DFT results

At the r2SCAN+rVV10 level, the etch step (*Ge)(*Si)(*SiH)GeF + HF(g) → (*Ge)(*Si)GeF2 + *SiH2 (HF breaking the Ge-Si dimer bond) on Si0.5Ge0.5(100)-(2×1):H (one H per dimer atom) (bond cleavage at the Ge initially bound to F (1.77 Å), Si (2.40 Å), Si (2.46 Å) and Ge (2.44 Å), the broken bond being 2.46 Å long, 1.22 nm² cell) (remark: one random arrangement of the alloy) shows a length of the new germanium–fluorine bond in the reaction product of 1.75 Å and a length of the new silicon–hydrogen bond in the reaction product of 1.48 Å.